When a freestanding sheet of Ga6 S3 Se2 Te1 (uniaxial strain of +1.6% parallel to the shortest primitive vector) is calculated with r2SCAN meta-GGA (remark: doubtful), the hole effective mass m$_h$* harmonically averaged over directions is 2.485 m0.